First-principles data

PET-OMat-S (machine-learned potential) predicts that In3Al2P3As2 (Cm) (+1.5% biaxial strain in the (001) plane) has an E_strain of 3.732 meV per atom and a direction-averaged in-plane stress σ_ip (positive for tension) of 1.574 GPa.
PET-OMat-S (machine-learned potential) gives β′-RuNb (-2.4% [110] uniaxial strain) an E_strain of 3.494 meV per atom and a tension-positive uniaxial stress of -2.769 GPa.
rev-vdW-DF2 predicts that Al3B3N5Sb (P3m1) (remark: doubtful: the cells may differ in a second way, such as a distortion that only some of them made, so their differences needn't come from the stated change) has a ρ of 3.996 g/cm³, a nearest-neighbor distance averaged over all atoms of 1.763 angstrom, a lattice constant a of 2.895 angstrom, a lattice constant c of 17.47 angstrom and an average distance from the Sb site to its 3 nearest neighbors of 2.416 angstrom.
PET-OMat-S (machine-learned potential) gives orthorhombic SnGe2Se3 (Immm, orthorhombic) an enthalpy of formation of -0.27 eV atom⁻¹.